DFT results

Compound	Symmetry	System	Theory	Remark	Result
cubic AgSbH6	Fm-3m	-	SevenNet-0 (machine-learned potential)	-	V/N 11.3 Å^3/atom
SbVO4	P21/c	(001) surface, 7.7 Å film	SevenNet-0 (machine-learned potential)	not the ground state	surface energy per unit area 0.92 J/m^2
orthorhombic BaIrIn4	Pmma	germanium atom occupying an indium lattice site (Ge_{In}) (next to 2 Ir), on 1 of 16 sublattice sites	HSE06	-	ΔE_sub -0.07 eV
trigonal SnSb11	P3m1	neutral native antimony interstitial (Sb_{i}), 48-atom supercell	revTPSS	-	electronic density of states near the Fermi level (within about 0.4 eV) 0.329 states/eV per atom
monoclinic CuIrS2(1 0 0)	P2/m	t_film = 17.7 Å	PBEsol	-	VBM depth below vacuum 3.85 eV
monoclinic Sn2S3Se	C2/m	-	rev-vdW-DF2	-	calculated min. direct gap 0.893 eV
CsGaO2	C2/m	-	HSE06	-	Hill shear modulus 44.70 GPa; E_Hill 118.2 GPa; νH 0.323; longitudinal acoustic velocity (polycrystalline average) 5.062 km s⁻¹; shear sound speed (polycrystalline) 2.591 km s⁻¹; Debye temperature derived from elastic moduli 353.3 K
Ir2CuZn	P4mm	(110) surface, 3.8 Å film	BEEF-vdW	-	electronic density of states near the Fermi level (within about 0.2 eV) 1.219 states/eV per atom